Computed values

bare In0.5Ga0.5As(110), surface As atom (bonded to 2 Ga and In, and to Mo of the adsorbate; 0.4 Å below the adsorbate-free surface's top heavy atom) beside intact adsorbed MoO2Cl2, coverage 0.69 per nm² / r2SCAN ΔSCF on r2SCAN+rVV10 geometries (remark: its lab check passed, but had no case like this; the alloy is an ordered stand-in) / XPS chemical shift of As 3d5/2 from the substrate component 0.40 eV / initial-state term of ΔEB(As 3d5/2) relative to the substrate line 0.36 eV / core-hole screening contribution to the As 3d5/2 BE shift relative to the substrate signal 0.04 eV
fluorinated (-111) face of monoclinic-phase HfO2 carrying 18.3 fluorine atoms per square nanometer, As atom (bonded to 3 H, and to Hf of the surface) of intact adsorbed AsH3, 0.76 nm⁻² coverage / r2SCAN ΔSCF on r2SCAN+rVV10 geometries (remark: not checked against measurements; the surface is metastable, as it has a lower form; a bond of the surface opens) / As 3d5/2 binding energy shift relative to As bonded to 3 H in gas-phase AsH3 0.24 eV / initial-state component of the As 3d5/2 binding energy shift with respect to As coordinated by 3 H atoms in gaseous AsH3 1.72 eV / final-state contribution to the As 3d5/2 core-level shift relative to As bonded to 3 H in gas-phase AsH3 -1.48 eV
clean GaAs(110), surface As atom (bonded to Ga, and to F and Cl of the adsorbate; 2.0 Å above the adsorbate-free surface's top heavy atom) beside reacted ClF3 (split into Cl (on As), F (on As) and 2 × F (on Ga)), 0.74 nm⁻² coverage / PBEsol ΔSCF on r2SCAN+rVV10 geometries (remark: its lab check passed, but had no case like this; other products may be lower) / XPS chemical shift of As 3d5/2 from the substrate component 2.00 eV
unpassivated germanium (100) in the p(2×2) tilted-dimer structure, As atom (bonded to 3 H, and to Ge of the surface) of intact adsorbed AsH3, 0.78 nm⁻² coverage / PBEsol ΔSCF on r2SCAN+rVV10 geometries (remark: not checked against measurements; at best metastable, as a reacted form is lower) / As 3d5/2 binding energy shift relative to As bonded to 3 H in gas-phase AsH3 -0.86 eV